Simulation summary

ScMnIr4 (space group F-43m); GGA-PBEsol (remark: not the ground state); average volume per atom 16.0 Å³/atom
HgGeSe (space group P3m1); LDA; average volume per atom 22.2 Å³/atom
6H-zinc(II) sulfide (space group P6_3mc), -1.5% uniaxial strain along [11-20]; GGA-PBEsol; electron band mass 0.17 m₀; vs experimental value: unstrained ZnS (hexagonal (C6v)): electron mass 0.28 m_e (single crystal)
Na2BeGeP2 (space group P3m1), on the lattice of Na2BeGeAs2; AK13; calculated Eg 2.06 eV